First-principles data

Compound	Case	Functional	Remark	Result
SnSSe-on-PtSe₂ bilayer, AbC CbA stacked, with the SnSSe layer ordered Se-Sn-S upward	bottom-up stacking notation, uppercase anions, strained into a commensurate 1×1 cell	rev-vdW-DF2	not checked against measurements; sensitive to the choice of valence shells	stacking energy with respect to AbC AcB 76.58 meV per unit cell; van der Waals gap (distance between facing atomic planes) 3.638 angstrom
an antiparallel bilayer of MgCl2 on HfS2 in AbC CbA stacking	sites lettered from the bottom, anions in capitals, strained to a common lattice	r²SCAN+rVV10	not checked against measurements	stacking energy with respect to AbC AcB 55.40 meV per unit cell; van der Waals gap (distance between facing atomic planes) 3.666 angstrom; electrostatic potential of the top vacuum region relative to the bottom one 79.2 mV
a bilayer of PtSSe (S-Pt-Se from the bottom) on ZrS2 in AbC CbA stacking	sites lettered from the bottom, anions in capitals, strained to a common lattice	DFT-LDA	not checked against measurements	stacking energy with respect to AbC AcB 73.71 meV per unit cell; van der Waals gap (distance between facing atomic planes) 3.388 angstrom; electrostatic potential of the top vacuum region relative to the bottom one 926.9 mV
a bilayer of PtSSe (S-Pt-Se from the bottom) on SnS2 in AbC BaC stacking	sites lettered from the bottom, anions in capitals, strained to a common lattice	HSE06-D3(BJ) on r²SCAN+rVV10 geometries	not checked against measurements; sensitive to the layer spacing, which this method didn't relax	stacking energy with respect to AbC AcB -8.38 meV per unit cell
ZrSSe monolayer (Se-Zr-S from the bottom) on ZrS₂, the upper layer displaced by 7/12 of the long diagonal of the cell relative to AbC CbA stacking	commensurate cell strained to a common lattice, A/B/C lettering from the lowest plane up, upper case for anions, AbC AcB at a shift of 1/3	r²SCAN+rVV10	not checked against measurements	stacking energy with respect to AbC AcB 8.67 meV per unit cell; van der Waals gap (distance between facing atomic planes) 3.172 angstrom; electrostatic potential of the top vacuum region relative to the bottom one 20.2 mV